| Crystal | Symmetry | Functional | Cell volume per atom [Å³ per atom] |
|---|---|---|---|
| V2H | I41/amd | DFT-PBEsol | 9.3 |